Crystal, Space group, Functional, ⟨d⟩ from the W site to its 14 NNs [Å]
Nb3Ru5TiW, Pm, DFT-PBE, 2.878